Compound  Space group  Case  Method  Remark  Surface formation energy [J m-2]
(001) cubic IrBaGe surface  P2₁3, no. 198  6.7 Å thick  HSE06  doubtful: it includes the strain energy of another functional's geometry  0.74